At the r2SCAN+rVV10 level, SiMe2Cl2 adsorbed on Ru(0001), with a quarter layer of O in hcp hollows (2×2) (coverage 0.99 per nm², intact) (remark: not checked against measurements; at best metastable, as a reacted form is lower in r2SCAN+rVV10) shows an energy of adsorption, negative when adsorption is favorable of -0.96 eV.
At the r2SCAN+rVV10 level, the reaction Si-O + HF → Si-F + H-O of one molecule with one Si-O bond in SiO2 (amorphous, low density) (at one 1.63 Å bond picked for a low product, with the attacked Si bonded to 4 O, and the leaving O to 2 Si at an angle of 160° to the bond, in the product) (remark: the glass is a bond-switching model) shows a Bader atomic charge Q of the attacked silicon centre of 3.27 e, an atoms-in-molecules (AIM) net charge of the leaving oxygen of -1.48 e, a partial charge (Bader) on the molecule's F of -0.84 e and a Bader effective charge of the H atom that undergoes transfer of 0.67 e.
According to DFT (r2SCAN), a Zn atom (bonded to 4 O; 3.73 Å from the defect) at an O vacancy holding one H (charge +1; as H on metal; the missing O was bonded to 2 In and 2 Ga; nearest metals Ga at 1.9 Å, In at 2.2 Å, Ga at 2.6 Å, In at 2.8 Å and In at 3.5 Å) in amorphous InGaZnO4 (cooled at 270 K/ps) (remark: not checked against measurements; a learned potential made the glass; without the cell's charged background, about 0.2 eV higher per unit of positive charge; with the core hole its sign may differ) has an initial-state chemical shift of the Zn 1s binding energy from its mean in the defect-free film of 0.12 eV and an initial-state Zn 1s core-level binding energy shift relative to the same atom in the defect-free structure of -0.02 eV.
According to HSE06//r2SCAN+rVV10, an individual Ir adatom on the (2×1) reconstruction of Si(100) with all dimer atoms singly Cl-terminated (remark: the same calculation in r2SCAN+rVV10 missed its lab check on barriers; the adatom is metastable, as it's lower once it enters or rearranges the surface; it may sink or react before it hops; it lies within the top layers, so is no ordinary adatom; the saddle lies beneath the surface) has a lowest hopping diffusion barrier of 1.179 eV.
According to r2SCAN+rVV10//rev-vdW-DF2, Al(C2H5)3(ads) on (Al,Ni)-terminated NiAl(110) with Cl preadsorbed at 6.4 nm⁻² (0.94 nm² cell) (remark: the same calculation in rev-vdW-DF2 missed its lab check on clean surfaces; the layer rearranges into a higher form than its reference, and a lower one may exist; it may split as it lands; the search may have missed a lower arrangement of the layer) has an Ead (negative = bound) of -0.86 eV.
At the transition-state theory on rev-vdW-DF2//r2SCAN+rVV10 level, CF3C2H4SH adsorbed on clean Mo(110) surface (1.12 nm² cell) (remark: this method missed its lab check on desorption) shows an Arrhenius parameter Ea of molecular desorption at 250 °C of 1.62 eV, a 150 °C rate constant for desorption as the intact molecule, as log10(k/s⁻¹) of -0.8, a 250 °C rate constant for desorption as the intact molecule, as log10(k/s⁻¹) of 2.9, a 350 °C rate constant for desorption as the intact molecule, as log10(k/s⁻¹) of 5.4 and a 450 °C rate constant for desorption as the intact molecule, as log10(k/s⁻¹) of 7.2.
At the r2SCAN+rVV10 level, an M-phase (P21/c) HfO2 (-101) film with 8 layers of metal ions and vacuum on both sides (with 1 HF taken up on each face per 35 Å² cell) (remark: the same calculation in HSE06 missed its lab check; sensitive to the arrangement of H; the k-mesh can miss a band edge) shows a bulk-referenced ionization potential (average of the two surfaces) of 7.67 eV.
At the r2SCAN+rVV10 level, a T-phase (P42/nmc) ZrO2 (110) film with 6 layers of metal ions and vacuum on both sides (indexed on a 3.6 × 3.6 × 5.2 Å cell, with 2 × (O replaced by NH) on each face per 26 Å² cell) (remark: not checked against measurements; it may have no barrier to the lower form; sensitive to the arrangement of H; only metastable; the k-mesh can miss a band edge) shows an electron affinity E_vac − EC (bulk EC, avg. of both faces) of 1.61 eV.
At the r2SCAN+rVV10 level, the reaction ZrCl4 → ZrCl3* + Cl* at a full inhibitor layer of (dimethylamino)trimethylsilane (bound by SiMe3(NMe2) → SiC5H14N* + ½ H2; 2.0 per nm²) on clean W(110) surface (1.48 nm² cell) (remark: an unconfirmed saddle; the inhibitors move aside, over an unknown barrier) shows a transition-state Zr–Cl distance (reacting atoms) of 3.30 Å, a transition-state Zr–W distance (reacting atoms) of 3.69 Å and a transition-state Cl–W distance (reacting atoms) of 2.57 Å.
According to DFT (r2SCAN), Cd incorporated on the Si sublattice (Cd_Si) in 4H-carborundum (on the 2b site with 4 C neighbours at a mean 1.89 Å) (remark: the spin is unsure) has a no. of unpaired e⁻ (charge +1) of 3, a no. of unpaired e⁻ (charge 0) of 2, a no. of unpaired e⁻ (charge -1) of 1, a no. of unpaired e⁻ (charge -2) of 0.0, a m_loc(Cd), q = 0, PAW-sphere projection of 0.14 μB and a m_loc(Cd), q = -1, PAW-sphere projection of 0.07 μB.
At the r2SCAN ΔSCF level, a Ga atom (neighbours O at 1.80, 1.83 and 1.94 Å; H at 1.58 Å; nearest metal Zn at 2.93 Å; 1.58 Å from the defect) at an O vacancy holding two H (charge +2; as one H on metal and a hydroxyl; the missing O was bonded to 1 In, 1 Ga and 2 Zn; nearest metals Ga at 1.8 Å, Zn at 2.1 Å, In at 2.5 Å, Zn at 2.9 Å and Zn at 3.5 Å) in amorphous multicomponent oxide with In, Ga and Zn cations in a mole ratio of 4:2:3 (remark: not checked against measurements; a learned potential made the glass; without the cell's charged background, about 0.2 eV higher per unit of positive charge) shows a Ga 2p core-level binding energy shift relative to the Ga average in the defect-free film of 0.44 eV.